Compound	Space group	Method	Result
CuGa₅	I4/mcm, #140	r2SCAN meta-GGA	g(E_F) 0.27 per eV per atom
HfMnRu2	Fm-3m	r2SCAN meta-GGA	Mn spin moment magnitude (with SOC) 3.75 μ_B; Ru spin moment magnitude (with SOC) 0.25 μ_B